Simulation summary

Q: What does HSE06 ΔSCF on r²SCAN+rVV10 geometries give for a surface O atom (bonded to 3 Hf, and to Al of the adsorbate; 1.1 Å below the adsorbate-free surface's top heavy atom) beside intact adsorbed AlMeCl2 on hydroxylated monoclinic HfO2(-111), with 2.3 terminal OH and 2.3 bridging OH per nm² (coverage 0.76 per nm²) (remark: its lab check passed, but had no case like this; a bond of the surface opens)?
A: The O 1s binding energy (referenced to the vacuum level of the adsorbate-free surface, calibrated to one measured line) is 535.42 eV and the O 1s BE shift from the substrate signal is 0.23 eV.

Q: What does PBEsol ΔSCF on r²SCAN+rVV10 geometries give for an O atom (bonded to C and Zr; one of 4 alike) of intact adsorbed Zr(OiPr)4 on α-cristobalite SiO2(101) with 4.9 single silanols per nm² (coverage 0.61 per nm²) (remark: its lab check passed, but had no case like this; at best metastable, as a reacted form is lower)?
A: The O 1s binding energy (referenced to the vacuum level of the adsorbate-free surface, calibrated to one measured line) is 536.26 eV and the O 1s BE shift from the substrate signal is -1.69 eV.

Task: estimate the PBEsol ΔSCF on r²SCAN+rVV10 geometries result for a surface O atom (bonded to 2 Zr, and to Al of the adsorbate; 0.2 Å below the adsorbate-free surface's top heavy atom) beside the adsorbed product of the step O-H* + AlMe2(OiPr) → O-AlMe(OiPr)* + CH4 on hydroxylated monoclinic ZrO2(001), with 7.5 bridging OH per nm² (coverage 0.93 per nm²) (remark: its lab check passed, but had no case like this; the product may have lower forms).
Answer: O 1s binding energy (referenced to the vacuum level of the adsorbate-free surface, calibrated to one measured line) 535.52 eV and O 1s BE shift from the substrate signal 0.39 eV